When Pd12In2AlGa (space group I4/mmm) (fixed Ni12In2AlGa cell) is calculated with PBEsol, the mean nearest-neighbour distance is 2.512 Å and the average of the 12 shortest interatomic distances from the Pd site is 2.550 Å.
We ran r2SCAN on Ni3CuAl2 (space group P3m1) (+2.4% biaxial (11-20) strain at constant perpendicular cell length) and found that its mean nearest-neighbour distance is 2.489 Å, its minimum first-shell coordination distance d_min of Ni is 2.468 Å and its longest center-to-vertex distance in the Ni coordination polyhedron is 2.683 Å.
We ran r2SCAN on Zn2Ga3AlO8 (space group R-3m) (sheared by +3.6% between the [1-100] and [0001] axes) and found that its mean nearest-neighbour distance is 1.947 Å, its minimum first-shell coordination distance d_min of Ga is 1.971 Å and its longest center-to-vertex distance in the Ga coordination polyhedron is 2.012 Å.
When FePt2Pd6 (space group C2/m) (sheared by +3% between the [001] and [010] axes) is calculated with PBEsol, the mean nearest-neighbour distance is 2.671 Å, the minimum first-shell coordination distance d_min of Fe is 2.655 Å and the longest center-to-vertex distance in the Fe coordination polyhedron is 2.757 Å.
When YWF6 (space group Fm-3m) (+1% biaxial (001) strain at constant perpendicular cell length) is calculated with r2SCAN, the mean nearest-neighbour distance is 2.068 Å, the minimum first-shell coordination distance d_min of Y is 2.174 Å and the longest center-to-vertex distance in the Y coordination polyhedron is 2.197 Å.
When Sn3SeTe2 (space group P-3m1) (fixed Pb3SeTe2 cell) is calculated with r2SCAN, the mean nearest-neighbour distance is 3.186 Å and the average of the 6 shortest interatomic distances from the Sn site is 3.209 Å.
When GaBiC (space group R-3m) (fixed GaBiO cell) is calculated with r²SCAN+rVV10, the mean nearest-neighbour distance is 2.388 Å and the average of the 4 shortest interatomic distances from the C site is 2.045 Å.
We ran PBEsol on Fe4CoNi3 (space group P4mm) (+3% biaxial strain in the (100) plane, other dimensions held) and found that its mean nearest-neighbour distance is 2.437 Å, its minimum first-shell coordination distance d_min of Co is 2.437 Å and its longest center-to-vertex distance in the Co coordination polyhedron is 2.573 Å.
We ran r2SCAN on Lu2ZnNi2 (space group Immm) (-4.5% uniaxial strain along [100], other dimensions held) and found that its mean nearest-neighbour distance is 2.543 Å, its minimum first-shell coordination distance d_min of Lu is 2.745 Å and its longest center-to-vertex distance in the Lu coordination polyhedron is 3.371 Å.
When MgCdS2 (space group P3m1) (on the lattice of MgZnS2) is calculated with PBEsol, the mean nearest-neighbour distance is 2.366 Å and the average of the 4 shortest interatomic distances from the Cd site is 2.425 Å.
We ran r²SCAN+D3(BJ) on SbNO2H6 (space group Cmmm) and found that its mean nearest-neighbour distance is 1.420 Å, its length of lattice vector a is 5.123 Å, its c is 6.163 Å and its average distance from the H site to the atoms in its nearest-neighbour shell is 1.481 Å.
When Sc4SbS3 (space group I4/mmm) (on the lattice of Sc4AsS3) is calculated with r2SCAN, the mean nearest-neighbour distance is 2.589 Å and the average of the 6 shortest interatomic distances from the Sb site is 2.694 Å.
We ran r2SCAN on MnBGe (space group P21/m) (fixed MnBSi cell) and found that its mean nearest-neighbour distance is 1.977 Å and its average distance from the Ge site to the atoms in its nearest-neighbour shell is 2.091 Å.
When TaAg5 (space group P-62m) is calculated with r2SCAN (remark: doubtful), the mean nearest-neighbour distance is 2.829 Å.
When Sc8B2N2Se3S (space group C2/m) (fixed Sc8C2N2Se3S cell) is calculated with r2SCAN, the mean nearest-neighbour distance is 2.417 Å and the average of the 6 shortest interatomic distances from the B site is 2.358 Å.
When W2TaSe6 (space group Cm) (fixed W2VSe6 cell) is calculated with r²SCAN+D3(BJ), the mean nearest-neighbour distance is 2.530 Å and the average of the 6 shortest interatomic distances from the Ta site is 2.560 Å.
We ran r²SCAN+rVV10 on NbSnPtS6 (space group P3m1) (+1.12% shear strain between [1-100] and [11-20]) and found that its mean nearest-neighbour distance is 2.473 Å, its minimum first-shell coordination distance d_min of Sn is 2.531 Å and its longest center-to-vertex distance in the Sn coordination polyhedron is 2.544 Å.
We ran r2SCAN on SbSeO (space group I4/mmm) (fixed SbSO cell) and found that its mean nearest-neighbour distance is 2.266 Å and its average distance from the Se site to the atoms in its nearest-neighbour shell is 2.283 Å.
When Mo4AlRuN2 (space group P-6m2) (under uniaxial strain of -1.5% in the [11-20] direction, other dimensions fixed) is calculated with r2SCAN, the mean nearest-neighbour distance is 2.294 Å, the minimum first-shell coordination distance d_min of N is 2.130 Å and the longest center-to-vertex distance in the N coordination polyhedron is 2.187 Å.
When Ta2Co3NiSi4 (space group P-4m2) (fixed Hf2Co3NiSi4 cell) is calculated with PBEsol, the mean nearest-neighbour distance is 2.349 Å and the average of the 16 shortest interatomic distances from the Ta site is 2.936 Å.
When D019 Fe3Ga (space group P63/mmc) (-3% biaxial strain in the (0001) plane, other dimensions held) is calculated with PBEsol, the mean nearest-neighbour distance is 2.413 Å, the minimum first-shell coordination distance d_min of Ga is 2.471 Å and the longest center-to-vertex distance in the Ga coordination polyhedron is 2.528 Å.
We ran HSE06 on CsKI2O6 (space group Pm) (+1.5% biaxial (001) strain at constant perpendicular cell length) and found that its mean nearest-neighbour distance is 2.050 Å, its minimum first-shell coordination distance d_min of K is 2.913 Å and its longest center-to-vertex distance in the K coordination polyhedron is 3.760 Å.
We ran r2SCAN on W5Rh (space group P4/mmm) (fixed Cr5Rh cell) and found that its mean nearest-neighbour distance is 2.574 Å and its average distance from the W site to the atoms in its nearest-neighbour shell is 2.693 Å.
When La2Sc3GaN6 (space group Pm) (fixed Y2Sc3GaN6 cell) is calculated with HSE06, the mean nearest-neighbour distance is 2.217 Å and the average of the 6 shortest interatomic distances from the La site is 2.451 Å.